At the the study of a defect (r2SCAN+rVV10, along one configuration coordinate) level, Li replacing Be in Be₂MgSe₄Zn (Pc) shows a room-temperature linewidth of the acceptor emission band of 0.35 eV and a defect Huang-Rhys factor S of 9.1.
At the the study of a defect (r2SCAN+rVV10, along one configuration coordinate) level, N replacing O in O₃RuTi (R3̄) shows a room-temperature linewidth of the acceptor emission band of 0.25 eV and a defect Huang-Rhys factor S of 3.5.
At the r2SCAN level, N replacing O in GaO₂Rb (Pbca) shows a room-temperature linewidth of the acceptor emission band of 0.58 eV.
At the the study of a defect (r2SCAN, along one configuration coordinate) level, As replacing Se in chalcopyrite BCuSe₂ shows a room-temperature linewidth of the acceptor emission band of 0.16 eV.
According to r2SCAN+rVV10, Te replacing I in sodium tetraiodoaluminate (Pnma) has a room-temperature linewidth of the acceptor emission band of 0.54 eV.
According to r2SCAN+rVV10, Zn on In's site in InTeI (P21/c) has a room-temperature linewidth of the acceptor emission band of 0.54 eV and a defect Huang-Rhys factor S of 103.4.
According to the study of a defect (r2SCAN+rVV10, along one configuration coordinate), P replacing S in CdS₄Zn₃ (Pmn2₁) has a room-temperature linewidth of the acceptor emission band of 0.34 eV and a defect Huang-Rhys factor S of 12.0.
According to the study of a defect (r2SCAN, along one configuration coordinate), Na on Ca's site in Ca13Bi3Se4I9 (R3) has a room-temperature linewidth of the acceptor emission band of 0.38 eV and a defect Huang-Rhys factor S of 29.7.